* bare Ru(0001), surface Ru atom (bonded to H and 9 Ru; level with the adsorbate-free surface's top heavy atom; one of 2 alike) beside intact adsorbed Mo(NMe2)4, coverage 0.99 per nm²: PBEsol ΔSCF on r2SCAN+rVV10 geometries (remark: its lab check passed, but had no case like this) Ru 3d5/2 binding energy (referenced to the Fermi level, calibrated to one measured line) 279.69 eV, ΔBE(Ru 3d5/2) vs. the substrate peak -0.30 eV